Calculated properties

Q: What does r²SCAN molecular dynamics give for the recoil ejection of Hf from the surface of hydroxylated monoclinic HfO2(001), with 7.6 bridging OH per nm², then modified (OH replaced by F: 5.7 per nm²) (kick along the outward normal to the Hf atom, which has 4 Hf-O and 2 Hf-F bonds to the surface and lies 1.16 Å below the highest atom, 1.06 nm² cell at 0 K, one trajectory after a recoil of 21.52 eV, the departing fragment being the kicked atoms with any ligands that hung on them, less any that have broken away) (remark: may be off, as the trajectory didn't conserve energy well)?
A: The kinetic energy of the departing fragment along the normal (at 110.8 fs) is 3.58 eV, the kinetic energy of the departing fragment along the normal (at 136.04 fs) is 3.13 eV, the kinetic energy of the departing fragment along the normal (at 166 fs) is 2.95 eV, the kinetic energy of the departing fragment along the normal (at 191.5 fs) is 3.24 eV, the kinetic energy of the departing fragment along the normal (at 221.5 fs) is 2.49 eV and the kinetic energy of the departing fragment along the normal (at 253 fs) is 2.18 eV.

Q: What does r²SCAN molecular dynamics give for the recoil ejection of SO2 from the surface of monolayer of MoS2, then modified (S replaced by 2 O: 5.7 per nm²) (kick along the outward normal to the group SO2 as a whole, which has 2 S-O bonds to the surface and whose S lies 0.71 Å below the highest atom, 1.40 nm² cell at 0 K, one trajectory after a recoil of 1.678 eV, the departing fragment being the kicked atoms with any ligands that hung on them, less any that have broken away) (remark: may be off, as the trajectory didn't conserve energy well)?
A: The kinetic energy of the departing fragment along the normal (at 596.02 fs) is 0.08 eV.

Q: What does r²SCAN molecular dynamics give for the recoil ejection of Ge from the surface of initially bare Ge(100), with buckled dimers (p(2×2)), then modified (added O: 1.6 per nm²) (kick along the outward normal to the Ge atom, which has 3 Ge-Ge and 2 Ge-O bonds to the surface and lies 0.82 Å below the highest atom, 1.28 nm² cell at 0 K, one trajectory after a recoil of 5.984 eV, the departing fragment being the kicked atoms with any ligands that hung on them, less any that have broken away)?
A: The kinetic energy of the departing fragment along the normal (at 14.63 fs) is 4.90 eV, the kinetic energy of the departing fragment along the normal (at 27.8 fs) is 3.67 eV, the kinetic energy of the departing fragment along the normal (at 45.05 fs) is 3.26 eV, the kinetic energy of the departing fragment along the normal (at 62.99 fs) is 2.60 eV, the kinetic energy of the departing fragment along the normal (at 83.99 fs) is 1.71 eV and the kinetic energy of the departing fragment along the normal (at 110.99 fs) is 0.90 eV.